DFT results

[r2SCAN] Sc₅CoGa₂ (space group Pbam): 11 component of the elastic stiffness tensor in Voigt notation = 109 GPa, 12 component of the elastic stiffness tensor in Voigt notation = 42.6 GPa, 13 component of the elastic stiffness tensor in Voigt notation = 63.9 GPa, 22 component of the elastic stiffness tensor in Voigt notation = 141 GPa, 23 component of the elastic stiffness tensor in Voigt notation = 55.2 GPa, 33 component of the elastic stiffness tensor in Voigt notation = 129 GPa
[r2SCAN] AgPtAsS2 (space group Cmc21): 11 component of the elastic stiffness tensor in Voigt notation = 151 GPa, 12 component of the elastic stiffness tensor in Voigt notation = 84.7 GPa, 13 component of the elastic stiffness tensor in Voigt notation = 54.2 GPa, 22 component of the elastic stiffness tensor in Voigt notation = 153 GPa, 23 component of the elastic stiffness tensor in Voigt notation = 66.7 GPa, 33 component of the elastic stiffness tensor in Voigt notation = 205 GPa
[r2SCAN] SrCu₂Zn₃ (space group Cmcm): 44 component of the elastic stiffness tensor in Voigt notation = 48.3 GPa, 55 component of the elastic stiffness tensor in Voigt notation = 25.9 GPa, 66 component of the elastic stiffness tensor in Voigt notation = 21.4 GPa
[r²SCAN+rVV10] PtPS₄ (space group P1̄): 45 component of the elastic stiffness tensor in Voigt notation = -8.9 GPa, 46 component of the elastic stiffness tensor in Voigt notation = -6.9 GPa, 56 component of the elastic stiffness tensor in Voigt notation = 11.3 GPa